O6 Sr1 V2 [Cc, #9] by r2SCAN meta-GGA -> formation energy -2.77 eV per atom
K2 Pd3 Se4 [Fmmm, #69] by r2SCAN meta-GGA -> density 5.07 g/cm³, energy above competing phases -43 meV/atom, cohesive energy 3.49 eV/atom
Au3 Bi4 Pr3 [I$\bar{4}$3d, #220], treated as non-magnetic by DFT (PBE) -> density 11.00 g/cm³
H1 K1 O6 P2 [P1, #1] by r2SCAN meta-GGA -> density 1.80 g/cm³, cohesive energy 4.84 eV/atom
beta-K$_2$CO$_3$ [C2/c, #15] by r2SCAN0 -> magnetic moment 0.00 μB per atom
Li1 O6 Re1 Ti1 [P312, #149] by r2SCAN meta-GGA -> magnetic moment 0.00 μB per atom
YI3 [P63/mmc] by an optimally tuned hybrid with spin-orbit coupling -> theoretical band gap 3.55 eV
Br1 S1 Sb1 [Pnma, #62] by r2SCAN+rVV10 -> density 4.83 g/cm³, energy above competing phases -46 meV/atom, cohesive energy 2.97 eV/atom; vs lab value: density = 4.94 g/cm³ (298 K, X-ray)